α-cristobalite SiO2(101) slab bearing 4.9 single silanols (≡Si-OH) per square nanometer of surface, band of the O-H stretch of weakly hydrogen-bonded OH bonded to Si (the higher in wavenumber of 2 such; 3 modes per cell) at the reacting site before the step O-H* + MoOCl4 → O-MoOCl3* + HCl, cell area 1.6 nm² by rev-vdW-DF2 (remark: not checked against measurements) -> infrared intensity per cell for polarization perpendicular to the surface 6.7 km/mol